compound & space group & system & functional & remark & result \\
\hline
AuCuIn4 & I422, #97 & - & r2SCAN+rVV10 & - & density of states within about 0.4 eV of the Fermi energy 0.329 states/eV per atom \\
GeCSi6 & Pm, #6 & - & revPBE & - & density of states within about 0.4 eV of the Fermi energy 0.093 states/eV per atom \\
CuGaSSe & P3m1, #156 & As at the S position, with 25% arsenic & PBEsol & - & density of states within about 0.4 eV of the Fermi energy 0.193 states/eV per atom \\
Cd2SSe & P4/mmm & As substituting for S, 25% As & PBEsol & doubtful & density of states within about 0.4 eV of the Fermi energy 0.306 states/eV per atom \\
Zr3N2 & C2/m & - & PBE & - & density of states within about 0.4 eV of the Fermi energy 0.528 states/eV per atom \\
NbW3S2Se6 & P1, #1 & neutral O interstitial, 24-atom simulation cell & PBEsol & doubtful & density of states within about 0.4 eV of the Fermi energy 0.294 states/eV per atom \\
ZrTiSe2Te2 & Pm, #6 & - & rev-vdW-DF2 & - & density of states within about 0.4 eV of the Fermi energy 0.380 states/eV per atom \\
ordered Si0.875Ge0.125 & R3, #146 & Ga at the Ge position, on 1 of 4 sublattice sites & LDA & - & density of states within about 0.4 eV of the Fermi energy 0.123 states/eV per atom \\
fcc elemental ruthenium & - & - & r²SCAN & - & density of states within about 0.4 eV of the Fermi energy 0.999 states/eV per atom \\
HfTi5N6 & P-1, #2 & Bi at the Ti position (site 1 of 3), on 1 of 15 sublattice sites & PBE & - & density of states within about 0.4 eV of the Fermi energy 0.416 states/eV per atom \\
delta-TiCu & P4/mmm & - & r²SCAN & - & density of states within about 0.4 eV of the Fermi energy 1.165 states/eV per atom \\
IrRh2Co3 & P1, #1 & - & r2SCAN+rVV10 & - & density of states within about 0.4 eV of the Fermi energy 0.943 states/eV per atom; spin polarization near E_F -26.62 %; highest spin moment of any atom 2.165 μB \\
LuOs3B2 & P6/mmm, #191 & Ru at the Os position, on 1 of 18 sublattice sites & r²SCAN & - & density of states within about 0.4 eV of the Fermi energy 0.554 states/eV per atom \\
C3GeSi6 & Cm & - & PBE & doubtful & density of states within about 0.4 eV of the Fermi energy 0.172 states/eV per atom \\
TiSi & Cmmm & Ge substituting for Si, 25% Ge & LDA+SOC & - & density of states within about 0.4 eV of the Fermi energy 0.618 states/eV per atom \\
LuScOs4 & P63mc, #186 & - & MS2 & - & density of states within about 0.4 eV of the Fermi energy 0.888 states/eV per atom \\